Relaxed structures from a DFT study of the gas-phase ligand exchange VCl4 + Zn(C2H5)2 → V(C2H5)Cl3 + Zn(C2H5)Cl

They can include metastable forms and fragments. Learned potentials proposed many of the starting structures.

The products' complex (4 C, 4 Cl, 10 H, 1 V and 1 Zn atoms, doublet), relaxed in ωB97X-D3(BJ):
20
pbc="F F F"
V 0.05 -1.529 -0.004
Cl -1.255 -3.083 0.823
Cl -1.545 -0.088 -0.818
Cl 0.386 -0.454 1.936
Cl 1.675 -0.013 -0.98
Zn 0.194 1.371 0.209
C -0.078 3.244 0.705
H 0.902 3.682 0.961
H -0.433 3.791 -0.185
C -1.063 3.416 1.869
H -2.058 3.008 1.626
H -0.718 2.895 2.777
H -1.205 4.478 2.137
C 1.227 -2.962 -0.817
H 1.16 -3.887 -0.237
H 2.252 -2.6 -0.936
C 0.34 -2.867 -2.026
H 0.869 -2.507 -2.919
H -0.216 -3.793 -2.224
H -0.484 -2.102 -1.897

The reactants' complex (4 C, 4 Cl, 10 H, 1 V and 1 Zn atoms, doublet), relaxed in ωB97X-D3(BJ):
20
pbc="F F F"
V 1.537 1.938 0.899
Cl 0.262 0.662 2.021
Cl 1.746 3.798 1.886
Cl 0.597 2.232 -0.98
Cl 3.482 1.132 0.735
Zn -0.542 -0.717 -0.589
C 1.251 -1.434 -0.938
H 1.934 -0.616 -1.228
H 1.174 -2.069 -1.841
C 1.869 -2.251 0.207
H 1.995 -1.649 1.123
H 2.866 -2.65 -0.051
H 1.24 -3.115 0.481
C -2.414 -0.214 -0.305
H -3.016 -0.697 -1.097
H -2.739 -0.697 0.636
C -2.744 1.284 -0.251
H -2.182 1.802 0.544
H -3.816 1.468 -0.056
H -2.499 1.793 -1.197
